Computed values

| Formula | Symmetry | System | Functional | Work function [eV] |
|---|---|---|---|---|
| δ-titanium(II) hydride (110) surface | Fm-3m | 7.7 Å film | AM05 | 2.68 |